{"compound": "monoclinic HfO₂", "system": "Si_Hf defect, charge -1, spin 1/2, about C1 symmetry, nucleus: Hf with 7 O at 2.03 to 2.24 Å, 3.46 Å from the atom with the most spin", "method": "PBEsol on HSE06 geometries", "remark": "the isotropic part lacks core polarization", "A_iso(¹⁷⁷Hf) [MHz]": 16.4, "b(¹⁷⁷Hf) in A∥ = a + 2b [MHz]": 0.98}